Simulation summary

## Ge2SSe (Pmn21)
LDA results
mh* (harmonic average over directions): 0.308 m_0

## tetragonal Mn3Zn (I4/mmm)
revPBE results
total magnetic moment per atom: 0.62 μ_B/atom

## orthorhombic SrCaPCl (Pmmm), at the lattice parameters of SrCaPBr
WC results
remark: without LO-TO splitting
maximum zone-center phonon frequency (no LO-TO splitting): 218 cm-1

## antifluorite lithium sulphide (Fm-3m), biaxially strained by +3.6% in the (110) plane
revPBE+D3(BJ) results
calculated minimum direct band gap: 4.361 eV

## MnCo2 (P-3m1), at 2.5 GPa
PW91 results
atomic volume: 10.3 Å³ per atom

## 2H-aluminum nitride, under 12 GPa
GGA-PBE results
volumetric strain: -5.424 %

## Pb2HfTiO6 (P4/mmm)
mBJ results
remark: doubtful
conduction-band effective mass: 1.26 m_0

## tetragonal ordered MgS0.5Se0.5 (P-4m2), +1.6% uniaxial deformation along [001]
PBE0 results
calculated minimum direct band gap: 4.482 eV